Simulation summary

crystal  symmetry  system  method  mean nearest-neighbour (NN) spacing [Å]  z_max − z_min of the slab's atomic positions [Å]  minimum interatomic distance [Å]
HfAgZn (100) surface  I4mm  thickness t = 7.6 Å  r2SCAN  2.723  6.518  2.668
MgCdZn2O4 (100) surface  I-4m2  thickness t = 4.4 Å  HSE06  2.050  2.739  1.984